Calculated properties

ThTe2Br2 (space group C2/m, monoclinic)
functional: r²SCAN+rVV10
average electron effective mass: 0.27 m₀

monoclinic Mg2NiH4
functional: HSE06 with spin-orbit coupling where it matters
average electron effective mass: 0.67 m₀

NbS2BrCl (space group Cm, monoclinic)
functional: r²SCAN+D4
average electron effective mass: 1.20 m₀

NaMgAs (space group P4/nmm, tetragonal)
functional: DFT (r2SCAN)
average electron effective mass: 0.17 m₀